Calculated properties

Compound; Space group; Case; Theory; Remark; Result
tetragonal Mo2CoNi; P4/mmm; -; PET-OMat-S (machine-learned potential); -; volume 13.3 Å³ per atom
orthorhombic Hf4Nb3; Imm2; -; DFT-PBE; -; volume 20.7 Å³ per atom
monoclinic WTi; P2_1/m; on the lattice of WMo; DFT-PBE; -; "density of states within about 0.2 eV of the Fermi level 1.178 states/eV per atom; mean Fermi velocity 3.420 10⁵ m/s"
Sc2YAlO6; R3; -; MACE-MPA-0 (machine-learned potential); -; bulk modulus 169 GPa
tetragonal AuBiO2; P4mm; -; DFT-PBE; without LO-TO splitting; top optical phonon 359 cm⁻¹
Li2VOF5; P31; -; PBE+U; -; net moment 0.00 μB per atom
Zn2SeTe; P-4m2; -; DFT-PBE; doubtful; static permittivity 11.9
BaZn2Ga2; P4/nmm; -; rSCAN; -; density of states within about 0.2 eV of the Fermi level 0.436 states/eV per atom